Computed values

W (#229), W-site Os impurity at the edge dislocation (b = 1/2⟨111⟩), Burgers vector b = 1/2⟨111⟩, ξ = ⟨112⟩, glide on (110), linear defect density of 1 per 7.7 Å | DFT (PBEsol) | nearest-neighbor distance of Os in the bulk 2.74 Å | q_Löwdin(Os), bulk 0.26 e